First-principles data

- silver tetrachloroaurate in C2/c, oxygen replacing chlorine (O_Cl), crystallographic site 8f, atomic coordinates (0.12, 0.02, 0.41): r²SCAN+rVV10 with HSE06 band edges E_ZPL (hole capture, initial charge -1) 1.57 eV, lattice relaxation energy for hole capture by the -1 charge state 0.19 eV, avg. phonon energy (h⁺ capture at q = -1) 23 meV, classical activation energy for non-radiative capture of a hole by the defect with charge -1 2.57 eV, peak photon energy emitted if hole capture by the -1 charge state is radiative 1.38 eV, PL FWHM (300 K, hole capture, initial charge -1) 0.24 eV